Simulation summary

- YSeH (space group P-6m2), (11-20) surface, 9.5 Å film: LAK (remark: doubtful: it includes the strain energy of another functional's geometry) surface energy 1.08 J/m2
- PbSn4SeTe4 (space group I4mm), (100) surface, 6.8 Å film: PBE surface energy 0.30 J/m2
- L10 FeNi(110) surface, 3.5 Å thick film: PBEsol surface energy 2.73 J/m2
- YPtBi (space group F-43m), (110) surface, 9.5 Å film: PBEsol (remark: doubtful: it includes the strain energy of another functional's geometry) surface energy 1.16 J/m2
- calcium zinc oxide (Ca4ZnO5) (space group I4/m, No. 87), (110) surface, 10.6 Å thick film: PBE surface energy 1.06 J/m2
- TaMoN (space group P4/nmm), (100) surface, 4.6 Å film: r²SCAN (remark: doubtful: it includes the strain energy of another functional's geometry) surface energy 3.36 J/m2
- MnP-type IrSi (space group Pnma), (001) surface, 9.4 Å film: PBEsol surface energy 2.49 J/m2
- TlIn (space group R-3m), (11-20) surface, 10.4 Å film: PBEsol (remark: doubtful: it includes the strain energy of another functional's geometry) surface energy 0.42 J/m2
- rhombohedral Bi(11-20) surface, 4.5 Å thick film: MACE-MPA-0 (machine-learned potential) surface energy 0.24 J/m2; vs experimental value: Bi (phase not stated): mean surface energy = 0.55 J/m² (523 K)
- Zn3SSeTe(010) surface (space group Cm, No. 8), 4.1 Å thick film: PBE surface energy 0.20 J/m2
- Nb2CN (space group R-3m), (11-20) surface, 6.3 Å film: r²SCAN surface energy 2.85 J/m2
- ScAlCTe (space group R3m), (11-20) surface, 15.2 Å film: PBEsol surface energy 0.59 J/m2
- layered hexagonal AlN (space group P63/mmc), (10-10) surface, 11.5 Å film: WC (remark: doubtful: it includes the strain energy of another functional's geometry) surface energy 2.02 J/m2
- molybdenum iron boride (MoFe2B4) (space group Immm, No. 71), (001) surface, 12.5 Å thick film: SevenNet-l3i5 (machine-learned potential) surface energy 2.41 J/m2
- scandium vanadium aluminum arsenide (ScVAlAs) (space group Pmn21, No. 31), (100) surface, 7.5 Å thick film: PBE (remark: doubtful: it includes the strain energy of another functional's geometry) surface energy 1.22 J/m2
- tantalum ruthenium nitride (TaRuN) (space group P4/nmm, No. 129), (100) surface, 6.0 Å thick film: PBE surface energy 2.60 J/m2
- gallium aluminum oxide (GaAlO3) (space group R-3, No. 148), (11-20) surface, 7.3 Å thick film: PET-MAD-S 1.6 (machine-learned potential) surface energy 1.88 J/m2
- Mg4ZnO5 (space group I4/mmm), (110) surface, 6.3 Å film: rigid-ion Morse (force field) surface energy 1.09 J/m2
- titanium iridium oxide (TiIrO4) (space group Cmmm, No. 65), (100) surface, 12.8 Å thick film: PBEsol+U (remark: doubtful: it includes the strain energy of another functional's geometry) surface energy 1.58 J/m2
- γ-TiAl(110) surface (space group P4/mmm, No. 123), 12.0 Å thick film: PET-MAD-S 1.6 (machine-learned potential) surface energy 1.90 J/m2
- Rh-Co-Ni-Al compound Rh2CoNi2Al5 (space group C2/m, No. 12), (100) surface, 5.9 Å thick film: PET-OMat-S (machine-learned potential) surface energy 1.80 J/m2
- palladium platinum fluoride (PdPtF6) (space group R-3, No. 148), (11-20) surface, 10.5 Å thick film: r²SCAN (remark: doubtful: it includes the strain energy of another functional's geometry) surface energy 0.52 J/m2
- clausthalite (PbSe), (001) surface, 18.5 Å thick film: PET-MAD-S 1.6 (machine-learned potential) surface energy 0.20 J/m2
- baddeleyite-type HfO2(010) surface, 5.2 Å thick film: PBE (remark: doubtful: it includes the strain energy of another functional's geometry) surface energy 2.54 J/m2
- Cu2Al3 (space group P-3m1), (0001) surface, 15.2 Å film: EAM (force field) surface energy 0.99 J/m2
- nickel indium antimonide (Ni4InSb) (space group P-6m2, No. 187), (11-20) surface, 8.6 Å thick film: LDA (remark: doubtful: it includes the strain energy of another functional's geometry) surface energy 1.53 J/m2
- barium platinum hydride (Ba2PtH6) (space group Cmce, No. 64), (110) surface, 10.9 Å thick film: AM05 surface energy 0.53 J/m2
- NaGdO2 (space group I41/amd), (001) surface, 5.3 Å film: SevenNet-l3i5 (machine-learned potential) surface energy 0.65 J/m2
- SrNi2Ge2 (space group I4/mmm), (100) surface, 8.4 Å film: PBE surface energy 0.97 J/m2
- Ga3NO3 (space group P63/m), (0001) surface, 6.2 Å film: PBEsol surface energy 1.11 J/m2
- NbSiC2(11-20) surface (space group P63mc, No. 186), 8.0 Å thick film: PBEsol surface energy 1.92 J/m2
- thortveitite (Sc2Si2O7) (space group C2/m), (110) surface, 15.2 Å film: rigid-ion Morse (force field) surface energy 1.17 J/m2